Task: estimate the DFT (PBEsol) result for TiSi₂N₄ (space group R3m, No. 160).
Answer: density 4.123 g/cm³, mean distance to the nearest neighbour 1.863 Å, lattice constant a 5.642 Å, lattice constant c 14.03 Å and mean distance from the Ti site to its first shell of neighbours 1.966 Å